HSE gives HfOCl2 (No. 71) a computed E_g (direct) of 3.95 eV.

at 0 K, the Pockels tensor gives Ba3Lu2MoO9 (P-3m1) a largest clamped electro-optic coefficient of 0.00 pm/V, a clamped n³r/ε in the optimal direction (ε parallel to the applied field) of 0.00 pm/V and a largest n³r at constant strain of 0.00 pm/V.

r²SCAN gives HgLaO2F (No. 62) a cell volume per atom of 18.5 Å3/atom.

RPBE against the same structure gives UO6S (No. 84) (compare: structure) a RPBE energy relative to the lower-energy structure reported for its trial of 4 meV per atom.